DFT results

monoclinic AgCNS, -0.5% (100) biaxial strain | DFT (r2SCAN) | average electron effective mass 0.70 m0
SrAu2Se2 (C2/c) | DFT (LDA) | average electron effective mass 0.24 m0
Sc2ZnSnN4 (Pm) | DFT (PBEsol) | average electron effective mass 0.18 m0
C17H13F3O5S (P-1) | rVV10 (remark: doubtful) | average electron effective mass 5.80 m0
wurtzite CdSe, uniaxial strain ε = -1.2% along [1-100] | hybrid DFT (HSE06) | average electron effective mass 0.11 m0 [measured: unstrained CdSe (wurtzite, P63mc): electron mass = 0.13 m_e (300 K)]
SiCl4 (I-43m), 0.5 GPa | r²SCAN+D4 | average electron effective mass 0.80 m0
Pb3SnMgTe5 (R3m), uniaxial strain ε = -1% along [11-20] | DFT (r2SCAN) | average electron effective mass 0.16 m0
Pb5S2SeTe2 (I4mm) | BLYP | average electron effective mass 1.06 m0